Task: estimate the scalar-relativistic CCSD(T) result for a neutral Kr atom interacting with a neutral Ir atom in vacuum (lowest electronic state found, relative to the separate atoms) (remark: not checked against measurements; lacks spin-orbit coupling, which matters here).
Answer: energy relative to the separated atoms at R = 1.1 Å 143.8 eV, energy relative to the separated atoms at R = 1.2 Å 91.44 eV, energy relative to the separated atoms at R = 1.3 Å 58.67 eV, energy relative to the separated atoms at R = 1.4 Å 37.81 eV, energy relative to the separated atoms at R = 1.5 Å 24.38 eV and energy relative to the separated atoms at R = 1.6 Å 15.68 eV

Q: What does PBEsol give for tungsten at the coincidence-lattice interface between Ru(0001) and the Ta-terminated (0001) face of WC-type TaN (one solute atom per 1.01 nm², matched at 16:13 surface cells, rotated by 13.9°, TaN strained by 2.2% and 2.2%) (remark: the same calculation in r2SCAN missed its lab check; an idealized interface, with no sites tried inside the TaN; the conductor would break within itself first)?
A: The effect of solute on work of separation, per solute atom, Rice-Wang (positive = cohesion-enhancing, negative = embrittling), TaN-side fracture surface carrying the solute is 2.11 eV.

Task: estimate the RPBE result for a near-interface N dangling bond back-bonded to two Al and one Ga for Si3N4 on polar Al0.25Ga0.75N faces (0.8 Å into the Al0.25Ga0.75N from interface 2, the N face, (000-1), of Al0.25Ga0.75N against Si3N4, total charge 0, reaction: N-H + H′2 → N-H′ + HH′) (remark: one path at one site in one model; an end point may not be fully relaxed; the path dips below its end; not checked against measurements).
Answer: final-state energy relative to the isolated neutral passivated site and gas-phase H2 0.78 eV

Task: estimate the r2SCAN+rVV10 result for wurtzite-structure Ga0.75Sc0.25N with 2.08% of its cation sites occupied by In (stress-free, one quasi-random Ga35Sc12InN48 cell, uniform polarization reversal through the layered hexagonal structure) (remark: not checked against measurements).
Answer: barrier height for polarization switching 268.0 meV per formula unit, end-point energy difference of the switching path (final minus initial) at fixed dopant arrangement 3.9 meV per formula unit and spontaneous polarization P_s (half the switched charge along c) 121.2 μC cm⁻²

Task: estimate the r2SCAN+rVV10 result for a slab model of the monoclinic HfO2 (-101) surface (P21/c, free-standing, 8 cation layers) (with 3 H2O taken up on each face per 35 Å² cell) (remark: not checked against measurements; sensitive to the arrangement of H).
Answer: expansion (+) or contraction (−) of the 1–2 cation layer spacing relative to bulk (numbering starts at the face with the higher vacuum level) 1.3 %, expansion (+) or contraction (−) of the 2–3 cation layer spacing relative to bulk (numbering starts at the face with the higher vacuum level) 0.9 %, expansion (+) or contraction (−) of the 3–4 cation layer spacing relative to bulk (numbering starts at the face with the higher vacuum level) 0.1 %, expansion (+) or contraction (−) of the 4–5 cation layer spacing relative to bulk (numbering starts at the face with the higher vacuum level) 0.6 %, expansion (+) or contraction (−) of the 5–6 cation layer spacing relative to bulk (numbering starts at the face with the higher vacuum level) 0.2 % and expansion (+) or contraction (−) of the 6–7 cation layer spacing relative to bulk (numbering starts at the face with the higher vacuum level) 1.0 %

Task: estimate the PBEsol on r2SCAN geometries result for substitutional platinum on an palladium site in a-Pd78Cu6Si16 (mean over sites) (remark: the same calculation in r2SCAN missed its lab check; a learned potential made the glass; some hops end in hardly any well; sites were chosen for an easy hop of the host's atom).
Answer: ΔE_a vs Pd self-diffusion, vacancy hop (barrier difference − binding) 0.10 eV

Q: What does harmonic transition-state theory on optB88-vdW//rev-vdW-DF2 give for the reaction SiC* → C* + Si* on Co/Si-terminated CoSi(100) (remark: the same calculation in rev-vdW-DF2 missed its lab check on barriers; the surface itself rearranges)?
A: The common logarithm of the rate constant of the back reaction in s⁻¹ per site, at 300 °C and unit coverages is 9.6.

Q: What does r2SCAN+rVV10 give for single Bi atom on free-standing monolayer 1H-WSe2 with a V_WSe3 vacancy complex (one W and three neighbouring Se, cut from the upper face) (remark: this method missed its lab check)?
A: The binding energy at the most stable site, relative to the free atom (positive = bound) is 2.41 eV, the penetration transition-state energy vs. free atom is -0.96 eV, the energy at the most stable site relative to bulk Bi is 0.13 eV, the E_TS for penetration vs. bulk Bi is 1.59 eV, the energy of the most strongly bound site measured from the adatom state on the pristine sheet is -2.12 eV and the energy relative to an adatom on the pristine sheet at the transition state for passing through is -0.67 eV.